BaYAlTiO6 (Cm), (110) surface | r2SCAN | surface energy: 1.2 J/m²
Al2CdSiN4 (Pnma, orthorhombic) | Boltzmann equation in r2SCAN+rVV10 | off-diagonal share of the lattice thermal conductivity at 300 K from r2SCAN Boltzmann transport: 0.98 % | ratio of κ_L in the most conductive direction to that in the least conductive at 300 K (Boltzmann transport, r²SCAN): 1.40 | lattice thermal conductivity along the least conductive direction at 300 K (BTE, r2SCAN): 29.68 W/m-K | average phonon linewidth-to-frequency ratio at 300 K from the Boltzmann transport equation with r2SCAN: 0.46 % | average κ_lat (r2SCAN+vdW, 300 K): 36.2 W/m-K
Be2GeO4 (R-3, rhombohedral), temperature: 300 | Boltzmann equation in r2SCAN | average lattice thermal conductivity at 300 K (r2SCAN): 31.4 W/m-K | lattice thermal conductivity along the least conductive direction at 300 K (BTE, r2SCAN): 26.68 W/m-K | ratio of κ_L in the most conductive direction to that in the least conductive at 300 K (Boltzmann transport, r²SCAN): 1.53 | average phonon linewidth-to-frequency ratio at 300 K from the Boltzmann transport equation with r2SCAN: 0.40 % | off-diagonal share of the lattice thermal conductivity at 300 K from r2SCAN Boltzmann transport: 2.00 %
Lu2Mn2O7 (Fd-3m), temperature: 300 | HSE06 | four-phonon scattering fraction for heat-carrying phonons at 300 K (BTE, HSE06): 17.2 % | Λ at κ_cum/κ_L = 0.5 (HSE06 phonon BTE, 300 K): 32.7 nm
LaP (P63/mmc) | AMSET without the carriers' screening of phonons (r2SCAN's bands fitted to HSE06's, with spin-orbit coupling) | μ_n at 900 K from AMSET: 37 cm²/(V s) | AMSET-calculated power factor (PF) at 900 K, maximised over electron concentration: 19.0 μW/(cm K²) | Seebeck coefficient calculated with AMSET at 900 K and an electron concentration of 10¹⁹ cm⁻³: -143 μV K⁻¹ | peak dimensionless figure of merit for electron carriers at 900 K with an assumed phonon thermal conductivity κ_ph: 0.67 | electron mobility μ_e at 900 K along the second-highest-mobility axis (AMSET): 49 cm²/(V s) | Fröhlich scattering rate for electrons in the pristine material at 900 K: 130.0 per ps
Y-Zr-Ru compound Y2Zr3Ru2 (C2/c, monoclinic), (111) facet | r2SCAN | surface energy: 1.3 J/m²
CuNOF4 (P-1) | BSE on r2SCAN | X-ray linear dichroism (XLD) at the oxygen K edge: 14.18 Mb | Bethe-Salpeter exciton binding energy E_b of the first O 1s absorption peak: 4.3 eV
Dy-Mg compound DyMg3 (Fm-3m, cubic) | r2SCAN | D_calc: 4.04 g/cm3 | energy above the convex hull of competing phases: -19 meV atom⁻¹ | density of states at the Fermi level: 0.46 per eV per atom
LuNiC2 (Cm) | r2SCAN | magnetic moment per atom: 0.0 Bohr magnetons per atom
Mg4NiSb (Cmce) | r2SCAN | mean atomic volume: 21 Å3/atom
GaMoF6 (gallium molybdenum fluoride) (R-3, rhombohedral) | r2SCAN+U+rVV10 | compression modulus: 44 GPa
Ti2Be3Ge (P63/mmc) | r2SCAN | mean atomic volume: 12 Å3/atom
TlScS2 (thallium scandium sulfide) (P63/mmc, hexagonal) | r2SCAN | shear modulus μ: 31 GPa | Young's modulus E: 79 GPa
Tl3AsS3 (P213) | r2SCAN+rVV10 | shear modulus μ: 10 GPa | Young's modulus E: 26 GPa
CsIn2Sb2 (cesium indium antimonide) (P-3m1, trigonal), (10-12) facet | r2SCAN+rVV10 (remark: perhaps lowered by a distortion) | surface energy: 0.4 J/m²
Ca2Ru2O7 (Ima2) | r2SCAN | compression modulus: 158 GPa